DFT results

## Li4CuNF2 (Immm, #71)
HSE06 results
lowest zone-center optical phonon frequency (negative if imaginary): -160.4 cm-1